An In atom (with a share of the trapped electrons; neighbours O at 2.03, 2.19 and 2.20 Å; nearest metal In at 2.77 Å; 1.98 Å from the defect) at an O vacancy (charge 0; the missing O was bonded to 3 In and 1 Zn; nearest metals In at 1.5 Å, In at 2.0 Å, Zn at 2.8 Å, In at 2.8 Å and In at 3.3 Å) in low-density a-InGaZnO₄ model with ρ = 5.24 g·cm⁻³ was studied in r2SCAN (remark: not checked against measurements; a learned potential made the glass; with the core hole its sign may differ), where its In 1s XPS binding energy shift (initial-state approximation) referenced to the mean of all In sites in the defect-free film equals 0.18 eV and its initial-state contribution to the In 1s binding energy shift, referenced to the same atom with no defect present equals 0.16 eV.